Q: What does PBEsol give for the (001) surface of Na3PS4 (space group I-43m) (6.9 Å film)?
A: The avg. NN distance rNN is 2.333 Å, the slab thickness d between the centres of the outermost atoms is 6.131 Å and the shortest nearest-neighbor distance is 2.041 Å.

Task: estimate the SevenNet-l3i5+D3(BJ) (machine-learned potential) result for Sn3MgO4 (space group No. 25).
Answer: lowest optical-branch frequency at the BZ center (negative for an imaginary mode) 77.69 1/cm

Task: estimate the MS2 result for neutral H at an interstitial site in ordered Ga0.6Al0.4P0.8As0.2 (space group No. 8) (30-atom cell, chemical potentials of the pure elements) (remark: doubtful: it includes the strain energy of another functional's geometry).
Answer: defect formation enthalpy ΔHf 2.00 eV

Q: What does PBE give for Zr substituting for In in InYN2 (space group No. 123) (substitution level 1/8)?
A: The mean density of states in a window of roughly ±0.4 eV centred on EF is 0.080 states/eV per atom.

Task: estimate the r2SCAN result for the (100) surface of KAgSb2S4 (space group C2) (10.2 Å film).
Answer: avg. NN distance rNN 2.531 Å, slab thickness d between the centres of the outermost atoms 10.12 Å and shortest nearest-neighbor distance 2.414 Å

Q: What does vdW-DF-C09 give for AlCuLi6 (space group No. 187)?
A: The mean density of states in a window of roughly ±0.4 eV centred on EF is 0.372 states/eV per atom, the G_Hill is 9.94 GPa, the Young's modulus (Voigt–Reuss–Hill average) is 26.62 GPa, the C11 is 41.97 GPa, the C12 is 28.97 GPa and the C13 is 8.59 GPa.

Q: What does AM05 give for YHO2 (space group No. 31) (remark: doubtful: it includes the strain energy of another functional's geometry)?
A: The E_form is -2.62 eV/atom.

Task: estimate the r2SCAN result for CdSb2 (space group Pna21).
Answer: volume per atom 36.0 Å^3/atom

Task: estimate the r2SCAN result for CuNiO4 (space group No. 74) (remark: doubtful: it includes the strain energy of another functional's geometry).
Answer: E_form -0.51 eV/atom

Task: estimate the PET-OMat-S (machine-learned potential) result for PdPtFe2 (space group No. 47).
Answer: K0 42 GPa

Task: estimate the PBEsol result for the (010) facet of orthorhombic dicalcium germanide (9.6 Å thick film).
Answer: work function Φ 2.90 eV

Task: estimate the PBEsol result for a neutral Pt-on-Ti antisite in Ti2PtAu (space group P4/mmm) (32-atom cell).
Answer: average nearest-neighbor outward relaxation at the defect site -0.001 Å and largest displacement magnitude among host-lattice atoms 0.080 Å

Q: What does r2SCAN give for N substituting for O (3-fold site) in zinc tungstate (space group No. 13) (12.5% N doping)?
A: The lattice constant a is 4.690 Å, the b-axis lattice constant is 5.742 Å, the lattice parameter c is 4.950 Å, the mean dopant–neighbour distance over the 3 closest atoms is 2.048 Å and the ΔV_atom/V_atom is 1.406 %.

Task: estimate the PBE result for SbPbAsO6 (space group No. 149).
Answer: lowest optical-branch frequency at the BZ center (negative for an imaginary mode) 72.94 1/cm

Task: estimate the r2SCAN result for the (11-20) facet of C2Si (space group No. 156) (8.8 Å thick film).
Answer: avg. NN distance rNN 1.664 Å, slab thickness d between the centres of the outermost atoms 7.675 Å and shortest nearest-neighbor distance 1.425 Å

Task: estimate the r2SCAN result for a neutral Ga vacancy defect (site 2 of 3) in ordered In0.4Ga0.6Sb (space group No. 1) (30 atoms per supercell).
Answer: average nearest-neighbor outward relaxation at the defect site -0.260 Å and largest displacement magnitude among host-lattice atoms 0.601 Å

Q: What does r2SCAN give for a two-dimensional crystal of germanium selenide?
A: The electron affinity (EA) is 3.25 eV.

Task: estimate the PET-OMat-S (machine-learned potential) result for Cu2Ni3Co2 (space group No. 160) (remark: without LO-TO splitting).
Answer: ω_max(Γ) 285 1/cm

Q: What does optB88-vdW give for a sheet of In3Se2S (space group Cm) (1 layer)?
A: The calculated lowest direct bandgap is 1.836 eV.

Q: What does r2SCAN+D3(BJ) give for the (11-20) facet of Al2GaPAs2 (space group No. 156) (4.0 Å thick film)?
A: The electron affinity (EA) is 3.66 eV.

Task: estimate the WC result for the (11-20) facet of AlGa2P3 (space group No. 156) (5.8 Å thick film).
Answer: electron affinity (EA) 4.94 eV

Task: estimate the PBE result for ordered CuIn0.5Al0.5O2 (space group No. 12).
Answer: lowest optical-branch frequency at the BZ center (negative for an imaginary mode) 99.54 1/cm

Q: What does r2SCAN+SOC give for the (110) facet of Al2RhOs (space group No. 225) (12.7 Å thick film)?
A: The work function Φ is 4.87 eV.

Task: estimate the r2SCAN result for the (10-10) facet of CuNiSb2 (space group No. 164) (7.0 Å thick film).
Answer: mean density of states in a window of roughly ±0.2 eV centred on EF 0.543 states/eV per atom

Task: estimate the PBEsol result for HgCd2SSe2 (space group No. 44).
Answer: lattice constant a 4.251 Å, b-axis lattice constant 4.254 Å and lattice parameter c 18.02 Å

Task: estimate the PBEsol result for Cu substituting for Zn (site 1 of 3) in ordered Hg0.4Zn0.6S0.4Te0.6 (space group No. 8) (substitution level 1/9) (remark: doubtful: the moment doesn't fit the electron count, so bands are partly filled on this k-mesh).
Answer: calculated energy gap between occupied and unoccupied states 0.000 eV

Task: estimate the rev-vdW-DF2 result for WTiSe2Te2 (space group P-6m2).
Answer: mean density of states in a window of roughly ±0.4 eV centred on EF 0.487 states/eV per atom

Task: estimate the CHGNet 0.3.0 (machine-learned potential) result for CoNiF4 (space group Cmmm) (remark: without LO-TO splitting).
Answer: ω_max(Γ) 393 1/cm

Task: estimate the LDA result for a sheet of Janus SnSSe (space group P3m1) (3 layers) (remark: doubtful).
Answer: E_vac − E_VBM 5.93 eV

Q: What does PBEsol give for neutral H at an interstitial site in cubic Laves phase Zn2Hf (Zn-rich case, periodic cell with 24 atoms) (remark: doubtful: it includes the strain energy of another functional's geometry)?
A: The defect formation enthalpy ΔHf is -0.50 eV.

Task: estimate the SevenNet-0 (machine-learned potential) result for Co3NiSiGe (space group Pm).
Answer: G_Hill 52.42 GPa and Young's modulus (Voigt–Reuss–Hill average) 142.9 GPa

Task: estimate the PBEsol result for HfZr3O8 (space group P1).
Answer: E_form -3.60 eV/atom